Computed values

According to transition-state theory on r²SCAN+rVV10, the reaction Si2H6(g) + H* → Si2H5* + H2(g) (exchange with a surface group; the molecule's Si atom gives one of its own H atoms to the leaving group, and takes the surface's) at a surface Ge atom on hydrogen-covered germanium (110) surface (surface supercell of 1.36 nm²) (remark: not checked against measurements) has a log₁₀ of the rate of crossing the barrier from the gas, per free site, in s⁻¹, at p = 1 Torr and T = 300 °C of -12.8, a log₁₀ of the rate of crossing the barrier from the gas, per free site, in s⁻¹, at p = 1 Torr and T = 400 °C of -10.3, a log₁₀ of the rate of crossing the barrier from the gas, per free site, in s⁻¹, at p = 1 Torr and T = 500 °C of -8.4, a log10 of the rate constant in s⁻¹ from the adsorbed state at 300 °C of -4.6 and a log10 of the rate constant in s⁻¹ from the adsorbed state at 400 °C of -1.9. At the transition-state theory on rev-vdW-DF2//r²SCAN+rVV10 level, the etch step (*Si)(*SiH)Si(OH)2 + HF(g) → (*SiH)SiF(OH)2 + *SiH (HF breaking the Si-Si back bond; once the site has reacted with 1 H2O) on H-Si(110) surface with each top Si atom singly terminated (in-plane cell area of 1.25 nm²) (remark: r2SCAN+rVV10 missed its lab check on barriers) shows a base-10 logarithm of the reaction rate in s⁻¹ per unoccupied site, starting from the gaseous reactant at 1 Torr and 25 °C of -13.0, a base-10 logarithm of the reaction rate in s⁻¹ per unoccupied site, starting from the gaseous reactant at 1 Torr and 250 °C of -6.1, a base-10 logarithm of the reaction rate in s⁻¹ per unoccupied site, starting from the gaseous reactant at 1 Torr and 600 °C of -2.3, a log10 of the rate constant in s⁻¹ for reaction from the adsorbed state at 25 °C of -11.2, a log10 of the rate constant in s⁻¹ for reaction from the adsorbed state at 250 °C of -0.8 and a log10 of the rate constant in s⁻¹ for reaction from the adsorbed state at 600 °C of 4.8. According to transition-state theory on r²SCAN+rVV10, the etch step (*O)SiF(CH3)2 + H2O(g) → *OH + SiF(CH3)2(OH)(g) (H2O breaking the last Si-O back bond) on α-cristobalite SiO2(101) surface with 4.9 single silanols/nm² (in-plane cell area of 1.63 nm²) (remark: this method missed its lab check on barriers) has a base-10 logarithm of the reaction rate in s⁻¹ per unoccupied site, starting from the gaseous reactant at 1 Torr and 250 °C of -6.7, a base-10 logarithm of the reaction rate in s⁻¹ per unoccupied site, starting from the gaseous reactant at 1 Torr and 600 °C of -3.3, a log10 of the rate constant in s⁻¹ for reaction from the adsorbed state at 25 °C of -13.5, a log10 of the rate constant in s⁻¹ for reaction from the adsorbed state at 250 °C of -2.5 and a log10 of the rate constant in s⁻¹ for reaction from the adsorbed state at 600 °C of 3.2. At the transition-state theory on HSE06-D3(BJ)//r²SCAN+rVV10 level, the reaction SiH4(g) + H* → SiH3* + H2(g) (exchange with a surface group; the molecule's Si atom gives one of its own H atoms to the leaving group, and takes the surface's) at a surface N adatom on H-terminated InN(0001)-(2×2) with N adatoms (surface supercell of 1.30 nm²) (remark: not checked against measurements; a higher saddle may lie on the way) shows a log₁₀ of the rate of crossing the barrier from the gas, per free site, in s⁻¹, at p = 1 Torr and T = 400 °C of -8.1, a log₁₀ of the rate of crossing the barrier from the gas, per free site, in s⁻¹, at p = 1 Torr and T = 550 °C of -5.2, a log₁₀ of the rate of crossing the barrier from the gas, per free site, in s⁻¹, at p = 1 Torr and T = 700 °C of -3.2, a log10 of the rate coefficient in s⁻¹ for the barrier crossing out of an intermediate at 400 °C of -11.7, a log10 of the rate coefficient in s⁻¹ for the barrier crossing out of an intermediate at 550 °C of -6.7 and a log10 of the rate coefficient in s⁻¹ for the barrier crossing out of an intermediate at 700 °C of -3.3. According to transition-state theory on HSE06-D3(BJ)//r²SCAN+rVV10, the reaction Sb(CH3)3(g) → Sb(CH3)2* + CH3* (dissociative adsorption) at the two atoms of one dimer (bare As and bare As) on clean (001) surface of GaAs in the β2(2×4) structure (topmost dimer, cell area 2.55 nm²) (remark: r2SCAN+rVV10 missed its lab check on barriers; a higher saddle may lie on the way) has a log₁₀ of the rate of crossing the barrier from the gas, per free site, in s⁻¹, at p = 1 Torr and T = 400 °C of -12.5, a log₁₀ of the rate of crossing the barrier from the gas, per free site, in s⁻¹, at p = 1 Torr and T = 550 °C of -9.9 and a log₁₀ of the rate of crossing the barrier from the gas, per free site, in s⁻¹, at p = 1 Torr and T = 700 °C of -8.1. At the transition-state theory on HSE06-D3(BJ)//r²SCAN+rVV10 with a ωB97M-V cluster correction level, the etch step (*Ge)2(*GeH)Si(OH) + H2O(g) → (*Ge)(*GeH)Si(OH)2 + *GeH (H2O breaking the Si-Ge back bond) on Si0.5Ge0.5(100) with coadsorbed OH (on every dimer Si) and H (on every dimer Ge) in an alternating-side pattern along the row (attack on the 2.39 Å bond of the Si with pre-reaction bonds to O (1.66 Å) and Ge (2.38, 2.39, 2.46 Å), in a cell of 1.22 nm²) (remark: r2SCAN+rVV10 missed its lab check on barriers; one random arrangement of the alloy) shows a base-10 logarithm of the reaction rate in s⁻¹ per unoccupied site, starting from the gaseous reactant at 1 Torr and 25 °C of -14.9, a base-10 logarithm of the reaction rate in s⁻¹ per unoccupied site, starting from the gaseous reactant at 1 Torr and 250 °C of -7.9, a base-10 logarithm of the reaction rate in s⁻¹ per unoccupied site, starting from the gaseous reactant at 1 Torr and 600 °C of -4.1, a log10 of the rate constant in s⁻¹ for reaction from the adsorbed state at 25 °C of -13.7, a log10 of the rate constant in s⁻¹ for reaction from the adsorbed state at 250 °C of -2.9 and a log10 of the rate constant in s⁻¹ for reaction from the adsorbed state at 600 °C of 2.9. According to transition-state theory on HSE06-D3(BJ)//r²SCAN+rVV10, the reaction H(g) + H* → H2(g) (abstraction by a radical) at a surface C atom on H-covered diamond(110) (1.07 nm² cell) (remark: r2SCAN+rVV10 missed its lab check on barriers) has a log₁₀ of the rate of crossing the barrier from the gas, per free site, in s⁻¹, at p = 1 Torr and T = 700 °C of 5.2, a log₁₀ of the rate of crossing the barrier from the gas, per free site, in s⁻¹, at p = 1 Torr and T = 900 °C of 5.2 and a log₁₀ of the rate of crossing the barrier from the gas, per free site, in s⁻¹, at p = 1 Torr and T = 1100 °C of 5.3. According to transition-state theory on r²SCAN+rVV10, the etch step CH2F2(g) → CH2F (on 1 O) + F (on 1 Ge) (CH2F2 breaking its C-F bond) on clean rutile GeO2(110) surface (in-plane cell area of 1.07 nm²) (remark: not checked against measurements; sensitive to the slab's thickness) has a base-10 logarithm of the reaction rate in s⁻¹ per unoccupied site, starting from the gaseous reactant at 1 Torr and 250 °C of -3.4, a base-10 logarithm of the reaction rate in s⁻¹ per unoccupied site, starting from the gaseous reactant at 1 Torr and 600 °C of -1.4, a log10 of the rate constant in s⁻¹ for reaction from the adsorbed state at 25 °C of -8.5, a log10 of the rate constant in s⁻¹ for reaction from the adsorbed state at 250 °C of 0.5 and a log10 of the rate constant in s⁻¹ for reaction from the adsorbed state at 600 °C of 5.3. According to transition-state theory on rev-vdW-DF2//r²SCAN+rVV10, the etch step SF6(g) → F (on 1 W) + SF5 (on 1 O) (SF6 breaking its S-F bond) on m-WO3(001), clean surface (cell area 1.08 nm²) (remark: not checked against measurements; a lower path may exist) has a log10 of the rate per vacant site in s⁻¹ for barrier crossing from the gas phase, 1 Torr and 25 °C of -35.9, a log10 of the rate per vacant site in s⁻¹ for barrier crossing from the gas phase, 1 Torr and 250 °C of -19.6, a log10 of the rate per vacant site in s⁻¹ for barrier crossing from the gas phase, 1 Torr and 600 °C of -10.7, a log10 of the rate constant (s⁻¹) from the adsorbed state at 25 °C of -29.7, a log10 of the rate constant (s⁻¹) from the adsorbed state at 250 °C of -11.6 and a log10 of the rate constant (s⁻¹) from the adsorbed state at 600 °C of -2.0. According to transition-state theory on rev-vdW-DF2//r²SCAN+rVV10, the etch step (*N)3Si(OH) + H2O(g) → (*N)2Si(OH)2 + *NH (H2O breaking the Si-N back bond) on a-Si3N4 with 4.3 NH2/nm² and 4.3 NH/nm² (attack on the 1.77 Å bond of the Si with pre-reaction bonds to O (1.65 Å) and N (1.74, 1.75, 1.77 Å), in a cell of 1.16 nm²) (remark: r2SCAN+rVV10 missed its lab check on barriers; a lower path may exist; its edge-sharing tetrahedra may be unusually reactive; one patch of a glass that a learned potential made; one site of one small amorphous model; the surface is metastable, as it has a lower form) has a base-10 logarithm of the reaction rate in s⁻¹ per unoccupied site, starting from the gaseous reactant at 1 Torr and 25 °C of -24.7, a base-10 logarithm of the reaction rate in s⁻¹ per unoccupied site, starting from the gaseous reactant at 1 Torr and 250 °C of -13.5, a base-10 logarithm of the reaction rate in s⁻¹ per unoccupied site, starting from the gaseous reactant at 1 Torr and 600 °C of -7.4, a log10 of the rate constant in s⁻¹ for reaction from the adsorbed state at 25 °C of -23.1, a log10 of the rate constant in s⁻¹ for reaction from the adsorbed state at 250 °C of -8.1 and a log10 of the rate constant in s⁻¹ for reaction from the adsorbed state at 600 °C of -0.1. According to transition-state theory on rev-vdW-DF2//r²SCAN+rVV10, the reaction SiCl4 → SiCl3* + Cl* (dissociative adsorption) on adsorbate-free Pt(111) (surface supercell of 1.07 nm²) (remark: r2SCAN+rVV10 missed its lab check on barriers; its electronic state is in doubt) has a log₁₀ of the rate of crossing the barrier from the gas, per free site, in s⁻¹, at p = 1 Torr and T = 300 °C of 4.3 and a log₁₀ of the rate of crossing the barrier from the gas, per free site, in s⁻¹, at p = 1 Torr and T = 400 °C of 3.9. At the transition-state theory on r²SCAN+rVV10 level, the reaction O-Ti(OiPr)3* + H2O → O-Ti(OH)(OiPr)2* + iPrOH (co-reactant's ligand exchange; following O-H* + Ti(OiPr)4 → O-Ti(OiPr)3* + iPrOH; the grafted Ti is bonded to two O of the surface) on hydroxylated m-ZrO2(-111) with 4.5 bridging OH per nm² (simulation cell of area 1.33 nm²) (remark: this method missed its lab check on barriers; the products lie above the transition state) shows a base-10 logarithm of the forward reaction rate (s⁻¹ per vacant site) for the gaseous reactant at 1 Torr and 100 °C of 0.4, a base-10 logarithm of the forward reaction rate (s⁻¹ per vacant site) for the gaseous reactant at 1 Torr and 200 °C of 0.7, a base-10 logarithm of the forward reaction rate (s⁻¹ per vacant site) for the gaseous reactant at 1 Torr and 300 °C of 1.0, a base-10 logarithm of the forward reaction rate (s⁻¹ per vacant site) for the gaseous reactant at 1 Torr and 400 °C of 1.2, a log10 of the rate constant (s⁻¹) for reaction from the adsorbed state at 100 °C of 2.9 and a log10 of the rate constant (s⁻¹) for reaction from the adsorbed state at 200 °C of 4.7. According to transition-state theory on r²SCAN+rVV10, the etch step CH2F2(g) → CH2F (on 1 O) + F (on 2 In) (CH2F2 breaking its C-F bond) on clean bixbyite In2O3(111) surface (in-plane cell area of 1.78 nm²) (remark: not checked against measurements) has a base-10 logarithm of the reaction rate in s⁻¹ per unoccupied site, starting from the gaseous reactant at 1 Torr and 250 °C of -7.6, a base-10 logarithm of the reaction rate in s⁻¹ per unoccupied site, starting from the gaseous reactant at 1 Torr and 600 °C of -3.4, a log10 of the rate constant in s⁻¹ for reaction from the adsorbed state at 25 °C of -15.8, a log10 of the rate constant in s⁻¹ for reaction from the adsorbed state at 250 °C of -3.5 and a log10 of the rate constant in s⁻¹ for reaction from the adsorbed state at 600 °C of 3.1. According to transition-state theory on r²SCAN+rVV10, the reaction NH3 → NH2* + H* (dissociative adsorption) on adsorbate-free Cu(111) (surface supercell of 0.88 nm²) (remark: this method missed its lab check on barriers) has a log₁₀ of the rate of crossing the barrier from the gas, per free site, in s⁻¹, at p = 1 Torr and T = 200 °C of -4.3, a log₁₀ of the rate of crossing the barrier from the gas, per free site, in s⁻¹, at p = 1 Torr and T = 300 °C of -3.0, a log₁₀ of the rate of crossing the barrier from the gas, per free site, in s⁻¹, at p = 1 Torr and T = 400 °C of -2.1, a log10 of the rate constant in s⁻¹ from the adsorbed state at 100 °C of -6.3, a log10 of the rate constant in s⁻¹ from the adsorbed state at 200 °C of -2.4 and a log10 of the rate constant in s⁻¹ from the adsorbed state at 300 °C of 0.2. According to transition-state theory on r²SCAN+rVV10, the ligand transfer F* + SiH4 → H* + SiH3F, which hands H to a top Hf atom (originally bonded to 5 F and 3 O) on fluorine-terminated m-HfO2(-111) with a F surface density of 18.3 nm⁻² (cell area 1.31 nm²) (remark: this method missed its lab check on barriers; the products lie above the transition state; the starting site has a lower form; the surface is metastable, as it has a lower form) has a log10 of the rate per vacant site in s⁻¹ for barrier crossing from the gas phase, 1 Torr and 150 °C of -8.4, a log10 of the rate per vacant site in s⁻¹ for barrier crossing from the gas phase, 1 Torr and 250 °C of -6.4, a log10 of the rate per vacant site in s⁻¹ for barrier crossing from the gas phase, 1 Torr and 350 °C of -5.0, a log10 of the rate constant (s⁻¹) from the adsorbed state at 150 °C of -1.8, a log10 of the rate constant (s⁻¹) from the adsorbed state at 250 °C of 0.7 and a log10 of the rate constant (s⁻¹) from the adsorbed state at 350 °C of 2.3. According to transition-state theory on RPBE//r²SCAN+rVV10, the etch step *Ga + *OH + HCl(g) → *Ga-Cl + H2O(g) (HCl turning OH into H2O; once the site has reacted with 1 HCl) on β-Ga2O3(010) surface without terminating groups (in-plane cell area of 1.37 nm²) (remark: not checked against measurements; a barrierless path may exist; the surface is metastable, as it has a lower form) has a base-10 logarithm of the reaction rate in s⁻¹ per unoccupied site, starting from the gaseous reactant at 1 Torr and 25 °C of -3.3, a base-10 logarithm of the reaction rate in s⁻¹ per unoccupied site, starting from the gaseous reactant at 1 Torr and 250 °C of -0.8 and a base-10 logarithm of the reaction rate in s⁻¹ per unoccupied site, starting from the gaseous reactant at 1 Torr and 600 °C of 0.6.